Within r2SCAN meta-GGA, UCuPO (space group P4/nmm) is found to have an electric field gradient Vzz at O of 0.40 ×10²¹ V/m², a quadrupole asymmetry parameter for oxygen of 0.00, an unsigned quadrupole coupling constant (QCC) of O of 0.248 MHz and a highest ν_NQR(O) of 0.074 MHz.

Within r2SCAN meta-GGA, L12 LuGa3 is found to have an electric field gradient Vzz at Lu of 0.00 ×10²¹ V/m², an electric field gradient Vzz at Ga of 7.53 ×10²¹ V/m², a quadrupole asymmetry parameter for gallium of 0.00, an unsigned quadrupole coupling constant (QCC) of Ga of 31.1 MHz and a highest ν_NQR(Ga) of 15.6 MHz.